DFT results

We ran HSE06 on r2SCAN geometries on a Ga atom (bonded to 5 O; 3.30 Å from the defect) at an O vacancy holding one H (charge +1; as H on metal; the missing O was bonded to 3 Ga; nearest metals Ga at 1.7 Å, Ga at 2.3 Å, Ga at 2.5 Å, Ga at 2.9 Å and Ga at 3.3 Å) in Ga-Zn-O in the amorphous phase (Ga:Zn at. ratio 5:1) (remark: such values missed their lab check; a learned potential made the glass) and found that its gallium-71 quadrupolar coupling C_Q is 20.9 MHz.